Calculated properties

We ran PBE0-D3(BJ)//ωB97X-D3(BJ) on the dipolar dissociation (DD) channel e⁻ + WF₃Cl₂ → F⁻ + [WF₂Cl₂]⁺ + e⁻ (gas phase) (remark: not checked against measurements) and found that its 0 K thermochemical threshold energy is 9.68 eV.
When the gas-phase dissociative ionization e⁻ + ScCl2I → ScClI⁺ + Cl + 2 e⁻ is calculated with PBE0-D3(BJ)//ωB97X-D3(BJ) (remark: not checked against measurements), the 0 K thermochemical threshold energy is 12.09 eV.
We ran rev-vdW-DF2 on the formation of NH₂* and H* from NH₃* on the Ru(0001) slab with EtCp preadsorbed at a surface density of 1.3 nm⁻² (1.59 nm² surface supercell) (remark: this method missed its lab check on clean surfaces' barriers; any barrier to entering the layer is left out) and found that its transition-state energy referenced to the vapor-phase reactant is 0.25 eV.
We ran r2SCAN + a Boltzmann size-effect model on tetragonal Be1 Ta2 (space group #140) (single-crystalline, (001) top surface, in-plane current with I ⟂ [100], specularity parameter p = 0 at all surfaces) (remark: not checked against measurements; its bulk resistivity comes from a calculation that missed its lab check) and found that its resistivity of a 5 nm wide square wire at 295 K is 60.2 uOhm cm, its resistivity of a 10 nm wide square wire at 295 K is 47.6 uOhm cm and its resistivity of a 20 nm wide square wire at 295 K is 41.6 uOhm cm.
When digenite (Cu₉S₅) (crystal structure from r2SCAN) is calculated with r2SCAN + Boltzmann transport with a constant relaxation time (remark: this method missed its lab check on Hall coefficients for a constant mean free path; so anisotropic that a polycrystal's value can lie far from the mean), the normal Hall coefficient at 295 K (low field along a, negative for n-type conduction) is 8.42 ×10⁻¹⁰ m³/C, the low-field ordinary Hall coefficient R_H at 295 K for B ∥ c is 11.3 ×10⁻¹⁰ m³/C and the ordinary ⟨R_H⟩ (295 K, B → 0, orientation average) is 9.39 ×10⁻¹⁰ m³/C.
We ran optB86b-vdW on r2SCAN geometries on vacancy-mediated titanium diffusion in trigonal ditungsten carbide (space group #162) (replacing tungsten, with a tungsten-site vacancy as its partner) (remark: not checked against measurements; activation energies built on it missed their lab check) and found that its migration energy along [001] is 2.96 eV, its upper-bound activation energy for migration in three dimensions is 3.13 eV and its highest transition-state energy among the impurity hops, referenced to the ground-state impurity–vacancy complex is 2.10 eV.
When a C atom (bonded to 3 H and C) of intact adsorbed EtI on Mo(110) slab with a p(2×1) array of O adatoms in threefold-coordinated hollows (½ monolayer) (adsorbed at an areal density of 0.89/nm²) is calculated with r2SCAN ΔSCF on r2SCAN+rVV10 geometries (remark: its lab check passed, but had no case like this), the C 1s binding energy (referenced to the Fermi level, calibrated to one measured line) is 285.05 eV.
We ran HSE06 on Pd on Si's site in diamond cubic Si (space group Fd-3m) (charge -1, spin 1/2, about C1 symmetry, nucleus: Si with 4 Si at 2.34 to 2.36 Å, 3.88 Å from the atom with the most spin) (remark: not the lowest state that a search found; the ground state is unsure) and found that its spin density integrated over the atom's Voronoi cell is 0.042 electrons, its s contribution to the site's PAW-sphere spin magnetisation is 0.003 electrons, its l = 1 component of the spin population in the atom's PAW sphere is 0.009 electrons and its N_d↑ − N_d↓ in the atom's PAW sphere is 0.003 electrons.
We ran ωB97M-V//ωB97X-D3(BJ) on loss of F⁻ from gaseous WF₅Cl⁻ to give WF₄Cl (remark: not checked against measurements) and found that its ΔE of dissociation at 0 K is 4.76 eV.
We ran CCSD(T)//ωB97X-D3(BJ) on dissociative ionization of gaseous VH by electron impact to form V⁺ + H + 2 e⁻ (remark: not checked against measurements) and found that its 0 K thermochemical threshold energy is 9.21 eV.
When an O atom (neighbours Ga at 1.90 Å (which has 4 O), Ga at 1.90 Å (4 O), Ga at 2.04 Å (4 O); 2.67 Å from the defect) at an O vacancy holding one H (charge -1; as H on metal; the missing O was bonded to 2 Ga and 1 Zn; nearest metals In at 1.8 Å, Zn at 2.1 Å, Ga at 2.7 Å, In at 3.0 Å and Ga at 3.1 Å) in amorphous In-Ga-Zn-O (In:Ga:Zn = 1:1:2) is calculated with r2SCAN (remark: such values missed their lab check; a learned potential made the glass; it may ionize in a larger cell; metals trap two of the electrons, and in HSE06 such forms are almost never as stable as charge +1), the nuclear quadrupole coupling constant C_Q of ¹⁷O is 5.41 MHz and the η_Q is 0.40.
When an ordered monolayer of the thiol C10H5F17S (R-SH → RS* + ½ H2, R = 1H,1H,2H,2H-perfluorodecyl) on (111) face of bare copper (Γ = 3.04 molecules nm⁻², 1/cell) is calculated with optB88-vdW on rev-vdW-DF2 geometries (remark: this kind of calculation missed its lab check; without the metal adatoms that real thiolates bind; such changes were mostly too negative; noisy by about 0.05 eV), the ΔΦ is 0.12 eV.